Computed values

Calculations on Zn₄C₄PN₇ in P1 with GGA-PBEsol yield a mixing enthalpy with respect to I4̄2d ZnCN₂ and I4̄2d ZnCP₂ of 18.88 meV/atom.

Calculations on ZnCPN in Fdd2 with r2SCAN meta-GGA (remark: doubtful: the cell and its end members may not have kept one structure) yield a mixing enthalpy with respect to I4̄2d ZnCN₂ and I4̄2d ZnCP₂ of 16.36 meV/atom.